Calculations on GeMn6Pb in P-6m2 with PBEsol yield a volume of 13 Å³ per atom. With HSEsol, we obtain for a two-dimensional structure of ordered PbS0.5Se0.5 (uniaxially strained by +1% along a shortest lattice vector) a computed band gap of 1.6 eV. With PBE, we obtain for Cu2O4Si in I41/amd ((001) plane strained biaxially by +2.4%) (remark: doubtful) an energy relative to the unstrained cell of 9.837 meV/atom. Calculations on CsCl-type AuLi with PBEsol (remark: doubtful) yield a volume of 15 Å³ per atom. Calculations on Cu3Bi3Sn2 in P4mm with r²SCAN yield a density of states within about 0.2 eV of the Fermi level of 0.457 states/eV per atom. With MACE-MPA-0 (machine-learned potential), we obtain for F7K2Mn2Rb in I4/mmm ((001) plane strained biaxially by +1%) (remark: not the ground state) a lowest optical phonon at the zone centre (negative if imaginary) of 58.65 cm⁻¹. With PET-OMat-S (machine-learned potential), we obtain for LiPbTiH6 in F-43m (-2% biaxial strain in the (001) plane) an energy relative to the unstrained cell of 2.199 meV/atom and a mean in-plane stress, positive in tension of -1.522 GPa. With PBE, we obtain for a sheet of HfZrVSe6 a mean distance to the nearest neighbour of 2.589 Å, a height between the outermost atoms of 3.161 Å, a lattice constant a of 6.334 Å and a mean distance from the V site to its 6 nearest neighbours of 2.564 Å. With rigid-ion Morse (force field), we obtain for cubic O3SrTi in Pm-3m (+0.75% shear deformation between [110] and [001]) a lowest optical phonon at the zone centre (negative if imaginary) of 166.6 cm⁻¹. With r²SCAN, we obtain for In6P5As in Cm a mean distance from the In site to its 4 nearest neighbours of 2.571 Å. With r²SCAN, we obtain for As2Ge2Te5 in P-3m1 (under 2 GPa) (remark: doubtful: the gap is so narrow that the bands may be crossed or inverted) a computed band gap of 0.1 eV. With PBE, we obtain for AuInSb2 in R3m a density of states within about 0.2 eV of the Fermi level of 0.668 states/eV per atom and a mean Fermi velocity of 5.575 10⁵ m/s. Calculations on Mo3S8Ta in P-6m2 with PBEsol (remark: doubtful: it includes the strain energy of another functional's geometry) yield a formation energy of -1.2 eV per atom. With PET-MAD-S 1.6 (machine-learned potential), we obtain for CdCl2F2K2 in I4/mmm a lowest optical phonon at the zone centre (negative if imaginary) of -57.67 cm⁻¹. Calculations on ordered Sn0.5Ge0.5Se0.5Te0.5 in Pm with LDA yield a computed band gap of 0.4 eV. With rev-vdW-DF2, we obtain for HfNbSe2Te2 in P2/m a volume of 26 Å³ per atom.